Calculated properties

According to PW91, an atomically thin sheet of Na2InGa3O6 (remark: doubtful) has an ionization potential of 4.39 eV.
At the GGA-PBE level, MoPt2-type VPt2(001) surface (4.2 Å film) shows a density of states within about 0.2 eV of the Fermi level of 1.896 states/eV per atom.
According to r²SCAN, InAlN2(010) surface [No. 33] (6.6 Å film) has an electron affinity of 4.06 eV.
At the GGA-PBE level, a lead atom occupying an aluminum lattice site in LaYAl2O6 [No. 44] (1 in 8) shows a lattice constant a of 5.428 Å, a lattice constant b of 7.769 Å, a lattice constant c of 5.459 Å, a mean distance from the doped site to its 6 nearest neighbours of 2.238 Å and a change in volume per atom of 6.521 %.
At the LDA level, a zinc atom occupying a gallium lattice site in Zr2Ga [No. 140] (1 in 8) (remark: doubtful: it includes the strain energy of another functional's geometry) shows a substitution energy of 1.10 eV.
According to GGA-PBE, a sheet of WMoTe3S (remark: doubtful) has an electron affinity of 3.97 eV.
At the GGA-PBE level, Pd4S [No. 114] shows a volume of 15.2 Å³ per atom.
According to LDA, a tin atom occupying a gallium lattice site in In3GaAs4 [No. 215] (1 in 4) has a computed gap between filled and empty levels of 0.000 eV.
According to GGA-PBEsol, the (110) surface of double perovskite Cs2AgInF6 [Fm-3m] (12.7 Å film) has an electron affinity of 3.91 eV.
At the SCAN level, Ga4AlP5 [No. 44] (remark: doubtful: it includes the strain energy of another functional's geometry) shows a formation energy of -0.51 eV per atom.
According to LDA, a neutral Cl vacancy in CdCl2 [R-3m] (48-atom cell) (remark: doubtful) has a net spin moment of the cell of 0.000 μB and a largest spin moment on one atom of 0.000 μB.
At the r²SCAN level, a carbon atom occupying a nitrogen lattice site in AlN (12.5% C) shows a lattice constant a of 3.142 Å, a lattice constant c of 4.983 Å, a mean distance from the doped site to its 4 nearest neighbours of 1.955 Å and a change in volume per atom of 2.278 %.
At the PBEsol+D3 level, an atomically thin sheet of InBr3 [No. 12] (1 layer) shows an ionization potential of 7.28 eV.
At the GGA-PBEsol level, a neutral O vacancy (site 4 of 8) in SiO2 [P1] (24-atom cell) shows a mean outward shift of the defect site's first shell of neighbours of -0.211 Å and a largest shift of a host atom of 0.402 Å.
At the GGA-PBEsol level, the (10-10) surface of HfZr2N3 [P-3m1] (8.3 Å film) shows a density of states within about 0.2 eV of the Fermi level of 0.485 states/eV per atom.
At the GGA-PBEsol level, corundum-type In2O3(0001) surface [No. 167] (9.7 Å film) shows a computed band gap of 1.46 eV. As measured, bulk In2O3 (corundum type, R-3c) has a band gap of 3.0 eV (approximate).
According to PW91, the (10-10) surface of wurtzite MgTe [P63mc] (4.0 Å film) (remark: doubtful: it includes the strain energy of another functional's geometry) has a surface energy of 0.25 J/m².
At the HSE06@PBE level, InOBr [Pmmn] shows a computed smallest direct gap of 3.292 eV.
According to MACE-MPA-0+D3(BJ) (machine-learned potential), AlTaO4(001) surface [No. 13] (9.9 Å film) has a surface energy of 1.63 J/m².
At the PET-OMat-S (machine-learned potential) level, NiAl5 [No. 10] shows a volume of 14.9 Å³ per atom.
According to GGA-PBEsol, BaPtSi(001) surface [No. 198] (6.6 Å film) has a surface energy of 1.09 J/m².
According to r²SCAN, a neutral tellurium-on-antimony antisite (site 2 of 4) in SnGe2Sb6S3Te9 [No. 8] (42-atom cell, from the pure elements) (remark: doubtful: it includes the strain energy of another functional's geometry) has a formation energy of 1.17 eV.
At the GGA-PBEsol level, a phosphorus atom occupying a silicon lattice site (next to 4 Si) in GeSi3 [No. 115] (1 in 24) shows a substitution energy of 0.25 eV.
According to MACE-MPA-0 (machine-learned potential), Ta3MoCo2 [Fmm2] has a volume of 15.1 Å³ per atom.
According to rev-vdW-DF2, a neutral antimony vacancy in Sb2Te3 [No. 166] (35-atom cell, Te-rich) (remark: doubtful: it includes the strain energy of another functional's geometry) has a formation energy of 1.03 eV.
At the GGA-PBEsol level, a neutral cobalt vacancy (site 1 of 2) in LiCo2O4 [No. 10] (28-atom cell) shows a density of states within about 0.4 eV of the Fermi level of 0.543 states/eV per atom, a spin polarisation near the Fermi level of -61.30 %, a net spin moment of the cell of 6.992 μB and a largest spin moment on one atom of 0.740 μB.
According to BLYP, fcc NiH(001) surface (5.6 Å film) (remark: doubtful) has a density of states within about 0.2 eV of the Fermi level of 0.650 states/eV per atom.
According to GGA-PBEsol, a (010) slab of FeNiB (about 8 Å thick ({100} on the underlying tetragonal axes), with Co for the outermost Fe) has a work function of 4.33 eV.
At the r²SCAN level, a tin atom occupying an antimony lattice site in semi-Heusler MnCuSb (1 in 8) (remark: not the ground state) shows a density of states within about 0.4 eV of the Fermi level of 0.295 states/eV per atom, a spin polarisation near the Fermi level of 4.53 %, a net spin moment of the cell of 37.23 μB and a largest spin moment on one atom of 4.242 μB.
According to HSE, an atomically thin sheet of GeBi2Te4 [No. 166] (2 layers) has an ionization potential of 5.11 eV.
According to GGA-PBE, the neutral hydrogen interstitial in Hf2ZrTiO8 [No. 82] (24-atom cell) (remark: doubtful) has a net spin moment of the cell of 1.001 μB and a largest spin moment on one atom of 0.552 μB.
According to GGA-PBEsol, a neutral H interstitial in SnSSe [I41md] (24-atom cell) has a largest shift of a host atom of 0.176 Å.